First-principles data

Task: estimate the r2SCAN+U result for K3Ni2F7 (I4/mmm).
Answer: isochoric specific heat at 298 K 0.725 J/(g K)